Calculated properties

ordered Ta0.125Nb0.875 (space group Immm, #71), keeping the TaMo7 lattice by HSE06 hybrid DFT => electronic density of states near the Fermi level (within about 0.2 eV) 1.073 states/eV per atom
ordered CoSi0.5Ge0.5 (space group Cm, #8), ε_[001] = +0.8%, uniaxial by r2SCAN meta-GGA => electronic density of states near the Fermi level (within about 0.2 eV) 0.509 states/eV per atom, E_strain 0.690 meV atom⁻¹, tension-positive uniaxial stress 2.373 GPa
Au4W (space group I4/m, #87) by r2SCAN meta-GGA => electronic density of states near the Fermi level (within about 0.2 eV) 0.908 states/eV per atom, modulus of rigidity (Hill average) 31.32 GPa, Hill Young's modulus EH 89.03 GPa, elastic constant C11 229.0 GPa, elastic constant C12 173.8 GPa, elastic constant C13 171.7 GPa
TiVN2 (space group R-3m), -2.4% uniaxial strain along [11-20] by MS-PBEl => electronic density of states near the Fermi level (within about 0.2 eV) 0.512 states/eV per atom, average Fermi velocity 4.955 10⁵ m/s
Y6Mg2N (space group Fm-3m, #225) by HSE06 hybrid DFT => electronic density of states near the Fermi level (within about 0.2 eV) 0.542 states/eV per atom
Zr3S4Te2 (space group P3m1, #156), under 1.5 GPa by HSE06+D3(BJ) => electronic density of states near the Fermi level (within about 0.2 eV) 0.127 states/eV per atom
Ba2ZnAsBi (space group Cmc21, #36) by r2SCAN meta-GGA => electronic density of states near the Fermi level (within about 0.2 eV) 0.216 states/eV per atom
ZrV3 (space group P4/nmm) by GGA-PBEsol => electronic density of states near the Fermi level (within about 0.2 eV) 1.455 states/eV per atom, modulus of rigidity (Hill average) 31.31 GPa, Hill Young's modulus EH 87.13 GPa, elastic constant C11 243.1 GPa, elastic constant C12 90.87 GPa, elastic constant C13 99.69 GPa